DFT results

Formula  System  Theory  Remark  Change in the vacuum level from the unmodified surface, with potentials aligned deep in the slab [eV]
initially clean a-HfO2 after O → 2 F exchange at 5.0 O sites per nm²  1.20 nm² cell  rev-vdW-DF2//r2SCAN+rVV10  a rebuilt layer, which a real surface needn't reach; one patch of a glass that a learned potential made  0.74
F-exchanged Si(100)-(2×1):Cl (one Cl per dimer atom) with 5.1 Cl per nm² converted to F  1.18 nm² cell  r2SCAN+rVV10  this method missed its lab check on level shifts  0.37
(10-10) face of beta-Si3N4, initially unpassivated, after 4.5 N per square nanometer are each substituted with 3 Cl  1.32 nm² cell  r2SCAN+rVV10  a rebuilt layer, which a real surface needn't reach  0.11
Cl-exchanged α-cristobalite SiO2(101) (initially 4.9 single silanols per nm², 0.6 OH per nm² replaced by Cl)  1.63 nm² cell  r2SCAN+rVV10  -  0.08